Mg₃AcP₃ (P6₃/mmc, No. 194) / r²SCAN / density 3.80 g/cm³ / energy above competing phases 25 meV/atom / cohesive energy 3.75 eV/atom
MnTcB₂O₆ (R3̄, No. 148) / r2SCAN+U / calculated band gap 1.95 eV
SnMnCu₂ (Fm3̄m, No. 225) / GGA-PBE / density 8.23 g/cm³ / energy above competing phases 113 meV/atom / cohesive energy 3.42 eV/atom / states at Fermi level 0.36 per eV per atom
Ca₂SiB₂O₇ (P2₁, No. 4) / HSE / magnetic moment 0.00 μB per atom
AlVCo₂ (Fm3̄m, No. 225) / r²SCAN / density 6.95 g/cm³ / energy above competing phases -94 meV/atom / cohesive energy 4.87 eV/atom / states at Fermi level 0.28 per eV per atom
NaCuNiF6 (P-31c) / r2SCAN+U / volume 12.2 Å³ per atom
NaSiH₃ (R3m, No. 160) / r²SCAN / density 1.01 g/cm³ / cohesive energy 2.60 eV/atom
SnIr₃ (I4/mmm, No. 139) / r²SCAN / bulk modulus 283 GPa
La₃Sr₂Sb₃As (P6₃/mcm, No. 193) / r²SCAN / formation energy -1.40 eV per atom
MgEu₂H₆ (P3̄m1, No. 164) / r²SCAN / bulk modulus 52 GPa
Ga₃ZnNiGd (Cmcm, No. 63) / a learned potential, at 300 K with vibrations, on a structure that the potential relaxed and DFT didn't / volume at 300 K with vibrations by a learned potential 17.03 Å³ per atom
Ir₃EuP (P4/nmm, No. 129) / r²SCAN / calculated band gap 0.00 eV